Calculated properties

Compound  Space group  Method  Cell volume per atom [Å³ per atom]
Mg₂SeTe  I-42d  r2SCAN meta-GGA  29.8